Calculated properties

r2SCAN+rVV10 predicts that Ta5Se8 (C2/m) has a compression modulus of 70 GPa.